First-principles data

When a trigonal SrAs₂O₆(112̄2) slab in P3̄1m, No. 162 is calculated with DD-RSH-CAM, as a correction to r²SCAN+rVV10, the ionisation energy (DD-RSH-CAM) is 9.55 eV and the electron affinity (EA) from the DD-RSH-CAM hybrid functional is 1.86 eV.
We ran DD-RSH-CAM, as a correction to r²SCAN on an orthorhombic rubidium hafnium sulfide Rb₂HfS₃(010) slab in Pnma, No. 62 and found that its ionisation energy (DD-RSH-CAM) is 5.11 eV and its electron affinity (EA) from the DD-RSH-CAM hybrid functional is 1.04 eV.